GGA-PBEsol run on TaSiBi (P4/nmm, No. 129) finished: isotropic shear modulus μ (Hill approximation) = 82.17 GPa, E_Hill = 203.1 GPa, C11 = 216.4 GPa, C12 = 99.37 GPa, C13 = 84.75 GPa, C33 = 188.6 GPa
MACE-MPA-0 (machine-learned potential) run on Al9TiTa2 (Fmmm, No. 69) finished: isotropic shear modulus μ (Hill approximation) = 106.3 GPa, E_Hill = 258.5 GPa, Hill-averaged Poisson ratio = 0.216, longitudinal wave velocity of the polycrystalline aggregate = 7.065 km/s, v_t (polycrystal) = 4.252 km/s, Debye temperature derived from elastic moduli = 563.2 K